| Formula | Space group | Case | Functional | Remark | Isotropic ¹¹¹Cd hyperfine coupling a [MHz] | Axial ¹¹¹Cd hyperfine coupling b (A∥ = a + 2b) [MHz] |
|---|---|---|---|---|---|---|
| gallium nitride (GaN) | - | calcium-for-gallium substitution adjacent to a cadmium-for-gallium substitution, charge -1, spin 1/2, about Cs symmetry, nucleus: Cd with 4 N at 2.15 to 2.18 Å, part of the defect, 2.18 Å from the atom with the most spin | HSE | the isotropic part lacks core polarization | 183 | -13.4 |
| 4H-SiC | P63mc | Cd on Si's site, 4H polytype, charge -1, spin 1/2, on the hexagonal site of Si, about C1 symmetry, nucleus: Cd with 4 C at 2.13 to 2.22 Å, part of the defect, 2.22 Å from the atom with the most spin | DD-PBE0 on HSE06 geometries | the isotropic part lacks core polarization | 236 | -75.3 |